1. monoclinic Li4AlIrO6 [No. 5], 193Ir Mössbauer spectrum: DFT-r2SCAN Ir Mössbauer ΔE_Q -4.25 mm/s, electric field gradient V_zz at Ir -26.9 ×10²¹ V/m², EFG asymmetry parameter η at the Ir site 0.38